Calculated properties

According to HSE06 on r²SCAN geometries, the full screw dislocation in GaP (F-43m, cubic) (Burgers vector 1/2⟨110⟩, line along ⟨110⟩, core structure: glide set, reconstructed with a double period, dipole array with cores 19 Å apart) (remark: the same calculation in r2SCAN missed its lab check; the lowest core is split in two, so its energy depends on the cell) has a relative core energy ΔE_core (vs the r2SCAN ground-state core) of 0.043 eV/Å.
According to RPBE//rev-vdW-DF2, PtCl2(CO)2* scission to PtCl(CO)2* + Cl* on Si-terminated PtSi (011) (axis convention b < a < c) precovered by 17.7 Pt nm⁻² (periodic surface cell of 1.58 square nanometres) (remark: the surface itself rearranges; an adsorbed state may be short-lived) has an E_a from the adsorbed reactant of 0.17 eV.
At the r2SCAN level, the Re(Mo)–V(Mo) pair in molybdenite (MoS2) (P6_3/mmc, hexagonal) (2H polytype, experimental lattice constants, charge state -1) (remark: such values missed their lab check, which had only other elements) shows an initial-state Mo 3d BE shift vs. pristine bulk (one atom at 4.1 Å from the defect center, lower-valued of 2 distinct environments there) of -0.33 eV, an initial-state ΔE_B(Mo 3d) w.r.t. perfect crystal (one atom at r = 4.1 Å from defect center, higher-valued of 2 site types at this r) of -0.21 eV, a Mo 3d E_B(defective) − E_B(pristine) in the initial-state picture for an atom 4.2 Å from the defect centre of -0.24 eV, a Mo 3d E_B(defective) − E_B(pristine) in the initial-state picture for an atom 4.3 Å from the defect centre of -0.66 eV, a Mo 3d E_B(defective) − E_B(pristine) in the initial-state picture for an atom 4.7 Å from the defect centre of -0.25 eV and a Mo 3d E_B(defective) − E_B(pristine) in the initial-state picture for an atom 4.8 Å from the defect centre of -0.34 eV.
At the optB88-vdW//rev-vdW-DF2 level, the reaction CH3OH* → CH3O* + H* on Rh(211) precovered with 1.7 hfac per nm² (1.78 nm² cell, hfac: hexafluoroacetylacetonate) (remark: the same calculation in rev-vdW-DF2 missed its lab check on clean surfaces' barriers; the layer has a lower arrangement that the search missed; the search may have missed a lower arrangement of the layer; the clean surface's cell may differ in width) shows a transition-state destabilisation relative to the clean surface, both energies referenced to the gas (positive = less stable) of 0.05 eV.
At the rev-vdW-DF2 level, adsorbed (CH3)2NNH2 on Ir(111) with preadsorbed CH2CHCH2 at 2.9 per nm² (periodic surface cell of 1.03 square nanometres) shows a d_min(N–Ir), adsorbate N to surface Ir of 2.12 angstrom, a d_C–N of the adsorbed species of 1.47 angstrom and an adsorbate N–N bond length of 1.48 angstrom.
According to r²SCAN with a full core hole, an O atom (neighbours Ga at 1.83 Å (which has 4 O), Ga at 1.87 Å (5 O), In at 2.16 Å (6 O)) in amorphous indium-gallium oxide (1:2 In:Ga) (pristine, quenched model 5, 1 eV broadening, energies calibrated against the measured ZnO peak) (remark: not checked against measurements; a learned potential made the glass) has a maximum cross-section σ_max of the 1st of 3 O K-edge absorption peaks of 1.24 Mb, a σ_abs at O K-edge peak 2 of 3 of 0.94 Mb and a maximum cross-section of the 3rd of 3 peaks in the O K-edge absorption spectrum of 0.67 Mb.
According to r²SCAN+rVV10, the reaction Ga(CF3COO)3* → Ga vacancy + Ga(CF3COO)3(g) at a top Ga atom (originally bonded to 3 F and 2 O) on fluorinated β-Ga2O3(010), with 11.6 F per nm² (1.37 nm² cell) (remark: not checked against measurements; a state may be metastable; the surface is metastable, as it has a lower form) has an E_des(etch product) of 5.60 eV.
At the r²SCAN-D4//ωB97X-D3(BJ) level, the gas-phase reaction Hf(CH3)2Cp2 + SiCl(OSiH3)3 → Hf(CH3)2CpCl + Si(OSiH3)3(cyclo[CHCHCHCHCH]) (second reactant: a molecular model of a chloride; surface modeled: silica) (remark: not checked against measurements) shows a 298 K enthalpy of the transition structure for elementary step 2 of 2 on the singlet PES relative to infinitely separated reactants of 130.3 kJ/mol.
At the rev-vdW-DF2 level, N(CH3)2* dissociation into CH3NCH2* and H* on Si-terminated Mo3Si(110) with 14.8 preadsorbed N atoms per nm² (periodic surface cell of 1.35 square nanometres) (remark: this method missed its lab check on clean surfaces' barriers; the surface itself rearranges; the layer rearranges into a lower form than its reference; the layer has a lower arrangement that the search missed; counts from the reactant's rearranged layer; may include a further rebuilding of the surface) shows an E_a from the adsorbed reactant of 1.14 eV.
According to B3LYP-D4/C-PCM with 12 explicit outer waters, [Cr(NH3)(H2O)5]2+ (solvent: water) (octahedral geometry, quintet state) has an average Cr–N(NH₃) bond distance of 2.128 angstrom, a d_avg(Cr–OH₂) of 2.270 angstrom, a number of H-bonds donated to outer-shell waters of 11 and a n_HB accepted from outer-shell waters of 4.
According to ωB97M-V/SMD//B3LYP-D4, H3PO4-induced splitting of Sn(OH)3-OSn(OH)3 (SnO2 model cluster) at its Sn–O bond under aqueous conditions (3 extra explicit H2O, [etchant] = 1 M, incoming ligand coordinates to the metal first) (remark: this method missed its lab check; the vibrations don't confirm a saddle; includes the metal's uptake of water; the metal may hold too few waters; forms with a further bridge, which can be much lower, were left out) has an electronic energy of TS1 (Sn–O bond formation and H transfer) relative to the separated reactants of -151.6 kJ/mol.
At the HSE06 on r²SCAN+rVV10 geometries level, Ca/Si co-substituted wurtzite GaN with cation-site fractions of 8.33% Ca and 8.33% Si ((0001) film with ε_xx = ε_yy = 0% in the film plane, one Ga40Ca4Si4N48 SQS supercell, all dipoles reversed together via the layered hexagonal structure) shows a calculated band gap E_g (at the transition state) of 2.89 eV.
At the HSE06 on r²SCAN geometries level, an In atom (bonded to 5 O; 2.67 Å from the defect) at interstitial H (charge +1; as a hydroxyl; nearest metals Ga at 2.2 Å, Zn at 2.4 Å, Zn at 2.4 Å, Zn at 2.5 Å and In at 2.7 Å) in a-InGaZnO4 cooled at a rate of 3 × 10¹² K/s (remark: such values missed their lab check, which had only other elements; a learned potential made the glass) shows an indium-115 quadrupolar coupling C_Q of -225 MHz.
According to r²SCAN+rVV10, Ti-substituted Pca2₁ Hf0.75Zr0.25O2, 6.25% of cation sites (fully relaxed, single Hf23Zr7Ti2O64 SQS) has a volumetric mass density of 9.221 g cm⁻³ and an effective polar phonon wavenumber of 300 1/cm.
At the rev-vdW-DF2 level, an ordered monolayer of the amine C4H11N (R-NH2 → RNH2*, R = butyl) on bare Au(111) surface (packing density 4.58 molecules/nm², 1 per supercell) (remark: this kind of calculation missed its lab check; without the herringbone reconstruction) shows a height of the monolayer's topmost atom above that of the uncoated surface, excluding hydrogen atoms of 6.7 angstrom.
According to HISS, a N3≡Si• dangling bond near the Si3N4/Al0.25Ga0.75N polar-face interfaces (1.0 Å into the amorphous Si3N4 from interface 2, the N face, (000-1), of Al0.25Ga0.75N against Si3N4, total charge 0, reaction: Si-H + H′2 → Si-H′ + HH′) (remark: one path at one site in one model; not checked against measurements) has an energy barrier from the initial state to the transition state of 2.00 eV, a reverse reaction barrier of 2.66 eV and an energy change of the reaction (products minus reactants) of -0.67 eV.